We ran vdW-DF-cx on Ca1 In1 Mg1 [P4/nmm] (at 1 GPa) and found that its N(E) within ~0.2 eV of EF is 0.447 states/eV per atom.
When B2 TiCo is calculated with LDA, the N(E) within ~0.2 eV of EF is 1.327 states/eV per atom, the mean Fermi speed is 3.258 10⁵ m/s and the max. atomic spin moment ms is 0.000 Bohr magnetons.
We ran r2SCAN-L on Mo2B3 [Imm2] and found that its N(E) within ~0.2 eV of EF is 0.341 states/eV per atom.
We ran HSE06 on C1 Si5 [P3m1] and found that its N(E) within ~0.2 eV of EF is 0.017 states/eV per atom.